Computed values

Crystal; Symmetry; Case; Theory; Remark; Overall reaction energy per atom removed [eV]
InF₃ in its bulk form; R-3c; etch reaction InF3(s) + 3 H2(g) → InH3(g) + 3 HF(g); ωB97M-V//r2SCAN+rVV10; only r2SCAN+rVV10 has a lab check's verdict; 4.48
amorphous Al2O3 with 7.2 F per nm²; -; reaction Al* + 3 F* + 2 CO(g) → Al vacancy + AlF3(CO)2(g) at a top Al atom (originally bonded to 2 O and 2 F), 1.11 nm² cell; RPBE//r2SCAN+rVV10; "not checked against measurements; one patch of a glass that a learned potential made; the surface is metastable, as it has a lower form"; 1.04